Calculated properties

## cubic InP in F-43m
r²SCAN+rVV10 results
lattice thermal conductivity along a at 300 K by the Boltzmann equation in r2SCAN: 70.79 W/(m K)
lattice thermal conductivity along b at 300 K by the Boltzmann equation in r2SCAN: 70.79 W/(m K)
lattice thermal conductivity along c at 300 K by the Boltzmann equation in r2SCAN: 70.79 W/(m K)
free path beyond which half of the heat is carried at 300 K by the Boltzmann equation in r2SCAN: 735.2 nm
mean lattice thermal conductivity with one isotope of each element at 300 K by the Boltzmann equation in r2SCAN: 71.50 W/(m K)
share of the heat-carrying phonons' scattering that is by four-phonon collisions at 300 K by the Boltzmann equation in r2SCAN: 33.7 %
measured: thermal conductivity = 0.67 W/(cm K) (zincblende, 300 K, n-type, 7e15 to 2e17 cm-3, macrocrystalline), thermal conductivity = 70 W/(m K) (zincblende, 298 K)